First-principles data

## N2* dissociation to 2 N* on Ir(111)
harmonic transition-state theory on rev-vdW-DF2 results
remark: this method missed its lab check on barriers
log10(k_f/s⁻¹) at 200 °C: -13.2
log10(k_f/s⁻¹) at 300 °C: -8.8
log10(k_f/s⁻¹) at 400 °C: -5.7
log10(k_rev/s⁻¹) at 300 °C, per site at unit coverages: -8.5
log₁₀ of the surface reaction probability per collision from the gas phase at 300 °C: -19.4

## reaction Pt(CH3C(O)CHC(CH2)O)* → Pt* + CH3C(O)CHC(CH2)O* on Si-terminated PtSi(011) (axes b < a < c)
harmonic transition-state theory on r2SCAN+rVV10//rev-vdW-DF2 results
remark: the same calculation in rev-vdW-DF2 missed its lab check on barriers
log10(k_f/s⁻¹) at 200 °C: 9.0
log10(k_f/s⁻¹) at 300 °C: 9.6
log10(k_f/s⁻¹) at 400 °C: 10.0
log10(k_rev/s⁻¹) at 300 °C, per site at unit coverages: 8.9